First-principles data

crystal & case & functional & remark & result \\
\hline
Al(CH$_{3}$)Cl$_{2}$(ads) → Al(CH$_{3}$)Cl(ads) + Cl(ads) on Al/Cu-terminated θ-CuAl$_{2}$(101) & - & RPBE//rev-vdW-DF2 & this method puts whole depositions too far uphill & reaction energy (each species adsorbed separately) -0.01 eV \\
dissociation step *CHCCHCO → *CHCCH + *CO on the (110) facet of RuAl terminated by both Al and Ru & - & optB88-vdW//rev-vdW-DF2 & not checked against measurements & reaction energy (each species adsorbed separately) -0.20 eV \\
reaction Al(iPr-amd)(CH3)2* → Al(iPr-amd)(CH3)* + CH3* on Al/Cu-terminated η2-CuAl(001) (axes b < c < a) & iPr-amd: N,N'-diisopropylacetamidinate & r2SCAN+rVV10//rev-vdW-DF2 & this method puts whole depositions too far uphill & reaction energy (each species adsorbed separately) -1.00 eV \\
amorphous SiO$_{2}$ slab with an areal density of 4.1 OH per nm² & etch step (*O)SiF3 + HF(g) + NH3(g) → *OH + NH3(g) + SiF4(g) (HF breaking the last Si-O back bond, with NH3 as the proton's relay; once the site has reacted with 1 HF), site with one Si atom initially bonded to three F (1.56, 1.57, 1.57 Å) and one O (1.59 Å), 1.45 nm² surface cell & ωB97M-V//r2SCAN+rVV10 & not checked against measurements; one patch of a glass that a learned potential made; one site of one small amorphous model; the surface is metastable, as it has a lower form & reaction energy (from the separated reactants to the separated products) 0.04 eV; reaction energy (from the separated reactants to the separated products, at the best site found) -0.12 eV \\
Pt–CO bond cleavage in adsorbed Pt(CO), giving Pt* + CO*, on Pt(111) & - & RPBE//rev-vdW-DF2 & this method puts whole depositions too far uphill & reaction energy (each species adsorbed separately) 0.54 eV \\
H-terminated InN(0001) & reaction H* + H* → H2(g) (recombinative desorption) at two neighbouring top atoms (In-H and In-H), three out of four top-layer atoms carry H, 1.30 nm² simulation cell & rev-vdW-DF2//r2SCAN+rVV10 & not checked against measurements; its electronic state is in doubt & reaction energy (to the adsorbed products, before desorption) 0.42 eV; desorption energy of the gaseous product 0.04 eV \\
dissociation of adsorbed NiCl$_{2}$ into NiCl* and Cl* on the Ni/Si-terminated (111) surface of NiSi at a Cl precoverage of 6.9 nm⁻² & periodic surface cell of 1.16 square nanometres & optB88-vdW//rev-vdW-DF2 & this method puts whole depositions too far uphill; the layer rearranges into a higher form than its reference, and a lower one may exist & reaction energy (each species adsorbed separately) -0.51 eV \\
bare anatase TiO$_{2}$ (101) slab & reaction ZnEt* → Zn* + Et* (further dissociation; following ZnEt2 → ZnEt* + Et*; the grafted Zn is bonded to two O of the surface), 1.16 nm² simulation cell & RPBE//r2SCAN+rVV10 & not checked against measurements & reaction energy 1.76 eV; reaction energy (to the product, at the best site found) 1.56 eV \\
bare Al(111) surface & reaction Si2H6 → SiH3* + SiH3* (dissociative adsorption), 1.10 nm² simulation cell & RPBE//r2SCAN+rVV10 & not checked against measurements; other bonds change too & reaction energy (from the separated reactants to the product) 0.41 eV \\
H-covered diamond(111) at 1 monolayer (H : top C = 1:1) & etch step (*C)3CH + H2O(g) + H2O(g) → (*C)3C(OH) + H2(g) + H2O(g) (H2O replacing H, with a second H2O as the proton's relay), lateral cell size: 0.88 nm² & RPBE//r2SCAN+rVV10 & not checked against measurements & reaction energy (from the separated reactants to the separated products) 1.17 eV \\
β-Si3N4(0001) with 6.0 OH and 6.0 NH per nm² & etch step (*N)2(*NH)Si(OH) + HF(g) + NH3(g) → (*N)(*NH)SiF(OH) + *NH + NH3(g) (HF breaking the Si-N back bond (to *N), with NH3 as the proton's relay), 1.50 nm² cell & HSE06-D3(BJ)//r2SCAN+rVV10 with a ωB97M-V cluster correction & not checked against measurements; the surface is metastable, as it has a lower form & reaction energy (from the separated reactants to the separated products) -0.02 eV; reaction energy (from the separated reactants to the adsorbed products, before desorption) -0.33 eV \\
Ge(111), with one H on each top Ge atom & etch step (*Ge)GeF3 + H(g) → *Ge• + GeHF3(g) (H• breaking the last Ge-Ge back bond), 1.25 nm² cell & HSE06-D3(BJ)//r2SCAN+rVV10 & not checked against measurements & reaction energy (from the separated reactants to the separated products) -0.61 eV; reaction energy (from the separated reactants to the adsorbed products, before desorption) -0.94 eV; desorption energy of the gaseous product 0.33 eV \\
cyclo[CH(SiCl$_{3}$)CHCHCHCH](ads) → cyclo[CH(SiCl$_{2}$)CHCHCHCH](ads) + Cl(ads) on Si-terminated ZrSi$_{2}$(021), axes ordered c < a < b & - & RPBE//rev-vdW-DF2 & not checked against measurements & reaction energy (each species adsorbed separately) -0.42 eV \\
elementary step HCHO* → CH$_{2}$* + O* on Cl-covered Ir(111) with 7.8 preadsorbed Cl atoms per nm² & periodic surface cell of 1.03 square nanometres & optB88-vdW//rev-vdW-DF2 & not checked against measurements; the layer rearranges into a higher form than its reference, and a lower one may exist; an adsorbed state may be short-lived; the search may have missed a lower arrangement of the layer & reaction energy (each species adsorbed separately) 0.82 eV \\
reaction Ni(Me-amd)* → Ni* + Me-amd* on Al-terminated NiAl(100) & Me-amd: N,N'-dimethylacetamidinate & optB88-vdW//rev-vdW-DF2 & this method puts whole depositions too far uphill & reaction energy (each species adsorbed separately) -0.31 eV \\
AlH(CH$_{3}$)$_{2}$* ⟶ AlH(CH$_{3}$)* + CH$_{3}$* on Al/Sc-terminated Al$_{3}$Sc(111) with a N(CH$_{3}$)$_{2}$ areal density of 4.3 per nm² & periodic surface cell of 1.16 square nanometres & rev-vdW-DF2 & this method puts whole depositions too far uphill; the layer rearranges into a higher form than its reference, and a lower one may exist & reaction energy (each species adsorbed separately) -0.07 eV \\
reaction Rh(PF$_{3}$)* → Rh* + PF$_{3}$* on Al/Rh-terminated RhAl(110) precovered with 4.0 Al(CH$_{3}$) per nm² & periodic surface cell of 1.01 square nanometres & r2SCAN+rVV10//rev-vdW-DF2 & this method puts whole depositions too far uphill & reaction energy (each species adsorbed separately) -0.30 eV \\
reaction chain-C6* → CCCCC* + C* on Al/Co-terminated CoAl(110) & chain-C6: a chain of bare carbon atoms & rev-vdW-DF2 & not checked against measurements & reaction energy (each species adsorbed separately) -0.12 eV \\
surface reaction TaBr(a) → Ta(a) + Br(a) over Al-terminated Al$_{3}$Ta(110) precovered by Ta at 17.9 per nm² & periodic surface cell of 1.4 square nanometres & optB88-vdW//rev-vdW-DF2 & this method puts whole depositions too far uphill & reaction energy (each species adsorbed separately) -0.30 eV \\
ZnSnO$_{3}$ (amorphous) & reaction Zn-O + H2 → Zn-H + H-O of one molecule with one Zn-O bond, lowest located in a site search for this bond type & r2SCAN on r2SCAN+rVV10 geometries & the same calculation in r2SCAN+rVV10 missed its lab check on reaction energies; a learned potential made the glass; the search is unsure in glasses with a metal; reducing the cations instead may be far more favourable & reaction energy (from the free gas and the empty glass, negative if favourable) 0.35 eV \\
H loss from N(CH$_{3}$)$_{2}$* to give CH$_{3}$NCH$_{2}$* and H* on the Si-terminated (110) facet of Mo$_{3}$Si already carrying 8.9 C adatoms per nm² & periodic surface cell of 1.35 square nanometres & rev-vdW-DF2 & not checked against measurements; the surface itself rearranges; may include a further rebuilding of the surface & reaction energy (each species adsorbed separately) 0.52 eV \\
Si0.5Ge0.5(100)-(2×1), with one Cl on each dimer atom & etch step (*Ge)2(*SiCl)GeCl → the surface without it + GeCl2(g) (GeCl2 leaving, with its neighbour's Cl), at a site where one Ge atom starts bonded to Cl at 2.16, Ge at 2.44, Ge at 2.45, Si at 2.47 Å, 1.22 nm² cell & rev-vdW-DF2//r2SCAN+rVV10 & r2SCAN+rVV10 missed its lab check on desorption; for the first to leave a perfect terrace; one random arrangement of the alloy & reaction energy (to the separated products) 3.80 eV \\
4H-SiC(0001) with all other sites capped by H & reaction Si2H6(g) → SiH3* + SiH3* (dissociative adsorption) at two neighbouring top atoms (bare Si and bare Si), 0.98 nm² simulation cell & rev-vdW-DF2//r2SCAN+rVV10 & not checked against measurements; its electronic state is in doubt & reaction energy (from the separated reactants to the product) -2.84 eV \\
reaction Hf(cyclo[CCHCHCHCH])(Cp)* → Hf(Cp)* + cyclo[CCHCHCHCH]* on Si-terminated HfSi(210) (axes b < c < a) & - & r2SCAN+rVV10//rev-vdW-DF2 & this method puts whole depositions too far uphill & reaction energy (each species adsorbed separately) 0.43 eV \\
HI* → H* + I* on Si-terminated tetragonal WSi$_{2}$(112) with 14.5 preadsorbed O atoms per nm² & periodic surface cell of 1.24 square nanometres & optB88-vdW//rev-vdW-DF2 & not checked against measurements; the surface itself rearranges; the layer rearranges into a lower form than its reference; the layer has a lower arrangement that the search missed; may include a further rebuilding of the surface & reaction energy (each species adsorbed separately) -0.72 eV \\
reaction Ta(NH3)Cp(CO)2* → Ta(NH2)Cp(CO)2* + H* on N-terminated ε-TaN(10-11) & - & rev-vdW-DF2 & this method puts whole depositions too far uphill; a bond is so stretched that an adsorbate may be little more than its pieces; a pose with a barely broken bond is lower & reaction energy (each species adsorbed separately) -1.41 eV \\
CH$_{3}$C(ads) → CH$_{3}$(ads) + C(ads) on Rh(100) & - & rev-vdW-DF2 & not checked against measurements & reaction energy (each species adsorbed separately) 0.13 eV \\
the reaction WH2Cp2* + O* → WH2(Cp)* + cyclo[CH(O)CHCHCHCH]* on W(110) & - & rev-vdW-DF2 & this method puts whole depositions too far uphill; an adsorbate's ring lies on the surface, and has nearly left its metal & reaction energy (each species adsorbed separately) 1.22 eV \\
decomposition of Al(C$_{2}$H$_{5}$)I$_{2}$* to AlI$_{2}$* + C$_{2}$H$_{5}$* on D0₂₃-structured (I4/mmm) ZrAl$_{3}$(110) with Al termination & - & rev-vdW-DF2 & this method puts whole depositions too far uphill & reaction energy (each species adsorbed separately) 0.11 eV \\
surface reaction CH$_{2}$CHCHC_ads → CHCHCHC_ads + H_ads on single-crystal Co(0001) & - & RPBE//rev-vdW-DF2 & not checked against measurements & reaction energy (each species adsorbed separately) -0.02 eV \\
decomposition of HN(CH$_{3}$)$_{2}$* into N(CH$_{3}$)$_{2}$* and H* over the Mo/Si-terminated (110) facet of MoSi$_{2}$ in its tetragonal phase & - & RPBE//rev-vdW-DF2 & not checked against measurements & reaction energy (each species adsorbed separately) 0.41 eV \\
COH* dissociation into OH* and C* on the Si/Ti-terminated Ti$_{5}$Si$_{3}$(0001) surface & - & RPBE//rev-vdW-DF2 & not checked against measurements; the program warned about an electronic state; an adsorbed atom has sunk below the surface & reaction energy (each species adsorbed separately) -4.21 eV \\